Simulation summary

HISS gives a C vacancy defect paired with a substitutional As impurity at the Si site in 4H-carborundum (space group No. 186) (Si_h–C_k site pair, total magnetization 0 μ_B (q = +3) and 1 μ_B (q = +2)) (remark: the pair isn't bound at some charges; such values missed their lab check) a relaxation energy in charge state +3, from the equilibrium geometry of charge state +2 of 0.59 eV, a Huang–Rhys factor for lattice relaxation after the charge-state change +2 → +3, evaluated in charge state +3 of 15, an effective phonon energy ħΩ in charge state +3, along the +3/+2 configuration coordinate of 35 meV, a relaxation energy in charge state +2, from the equilibrium geometry of charge state +3 of 0.56 eV, a Huang–Rhys factor for lattice relaxation after the charge-state change +3 → +2, evaluated in charge state +2 of 14 and an effective phonon energy ħΩ in charge state +2, along the +3/+2 configuration coordinate of 34 meV. HSE06 gives C on O's site in monoclinic HfO2 (space group P21/c) (on the O site with 3 Hf neighbours at a mean 2.08 Å, net spin 1 μB at charge +3 and 0 μB at charge +2) (remark: it has rearranged away from the named sites; one charge is never the lowest (negative U); the spin is unsure; such values missed their lab check) a relaxation energy in charge state +3, from the equilibrium geometry of charge state +2 of 1.19 eV, a Huang–Rhys factor for lattice relaxation after the charge-state change +2 → +3, evaluated in charge state +3 of 28, an effective phonon energy ħΩ in charge state +3, along the +3/+2 configuration coordinate of 38 meV, a relaxation energy in charge state +2, from the equilibrium geometry of charge state +3 of 1.11 eV, a Huang–Rhys factor for lattice relaxation after the charge-state change +3 → +2, evaluated in charge state +2 of 27 and an effective phonon energy ħΩ in charge state +2, along the +3/+2 configuration coordinate of 35 meV. DD-r2SCAN predicts that a N vacancy defect paired with a substitutional Li impurity at the Ga site in wurtzite gallium(III) nitride (space group No. 186) (μ_tot(q = 0) = 1 μB, μ_tot(q = -1) = 0 μB, q = -1 in a metastable atomic configuration) (remark: one charge is never the lowest (negative U); such values missed their lab check) has a relaxation energy in charge state 0, from the equilibrium geometry of charge state -1 of 0.93 eV, a Huang–Rhys factor for lattice relaxation after the charge-state change -1 → 0, evaluated in charge state 0 of 38, an effective phonon energy ħΩ in charge state 0, along the 0/-1 configuration coordinate of 22 meV, a relaxation energy in charge state -1, from the equilibrium geometry of charge state 0 of 1.04 eV, a Huang–Rhys factor for lattice relaxation after the charge-state change 0 → -1, evaluated in charge state -1 of 38 and an effective phonon energy ħΩ in charge state -1, along the 0/-1 configuration coordinate of 25 meV. HSE06 gives Se on O's site in α-Al2O3 (space group R-3c) (net spin 0 μB at charge +6 and 1 μB at charge +5) (remark: it has rearranged away from the named sites; an unsure charge correction; such values missed their lab check) a relaxation energy in charge state +6, from the equilibrium geometry of charge state +5 of 1.26 eV, a Huang–Rhys factor for lattice relaxation after the charge-state change +5 → +6, evaluated in charge state +6 of 24, an effective phonon energy ħΩ in charge state +6, along the +6/+5 configuration coordinate of 42 meV, a relaxation energy in charge state +5, from the equilibrium geometry of charge state +6 of 2.50 eV, a Huang–Rhys factor for lattice relaxation after the charge-state change +6 → +5, evaluated in charge state +5 of 57 and an effective phonon energy ħΩ in charge state +5, along the +6/+5 configuration coordinate of 39 meV. DD-r2SCAN gives Bi on Si's site in alpha-quartz SiO2 (space group P3221) (net spin 0 μB at charge +1 and 1 μB at charge 0) (remark: such values missed their lab check) a relaxation energy in charge state +1, from the equilibrium geometry of charge state 0 of 1.70 eV and a relaxation energy in charge state 0, from the equilibrium geometry of charge state +1 of 1.45 eV. HISS predicts that a substitutional Sn impurity at the Si site in β-trisilicon tetranitride (space group No. 176) (μ_tot(q = -1) = 1 μB, μ_tot(q = -2) = 0 μB) (remark: one charge is never the lowest (negative U); it has rearranged away from the named sites; such values missed their lab check) has a relaxation energy in charge state -1, from the equilibrium geometry of charge state -2 of 1.44 eV and a relaxation energy in charge state -2, from the equilibrium geometry of charge state -1 of 2.87 eV. DD-r2SCAN predicts that an O self-interstitial paired with H at an interstitial site in indium gallium zinc oxide (space group No. 10) (cation-ordered structure, total magnetic moment 1 μB for q = +2 and 0 μB for q = +1, metastable configuration at q = +1) (remark: the pair isn't bound at some charges; such values missed their lab check) has a relaxation energy in charge state +1, from the equilibrium geometry of charge state +2 of 1.64 eV. HSE06 gives a Si self-interstitial paired with Sn on a lattice site in elemental silicon-I (μ_tot(q = +2) = 0 μB, μ_tot(q = +1) = 1 μB) (remark: one charge is never the lowest (negative U); such values missed their lab check) a relaxation energy in charge state +2, from the equilibrium geometry of charge state +1 of 0.29 eV, a Huang–Rhys factor for lattice relaxation after the charge-state change +1 → +2, evaluated in charge state +2 of 15, an effective phonon energy ħΩ in charge state +2, along the +2/+1 configuration coordinate of 20 meV, an effective phonon energy ħΩ in charge state +1, along the +2/+1 configuration coordinate of 18 meV and a luminescence band width at 0 K for capture of a hole by the defect with charge +1 of 0.19 eV.